First-principles data

With HSE06, we obtain for lead metastannate (PbSnO3) (P4mm) (under 4 GPa) (remark: doubtful: it includes the strain energy of another functional's geometry) an enthalpy relative to the Pm-3m phase of -19.11 meV per atom.

With MACE-MPA-0 (machine-learned potential), we obtain for PbHfSr2O6 (Pmm2) a lowest zone-center optical phonon frequency (negative if imaginary) of -46.30 cm^-1.

With PET-OMat-S (machine-learned potential), we obtain for TaVCN (P31m) (+0.75% uniaxial strain along [11-20]) a V/N of 10.2 Å^3/atom.

With PBE, we obtain for ZrHfSr2O6 (Pmm2) an effective mass of electrons of 0.58 m0.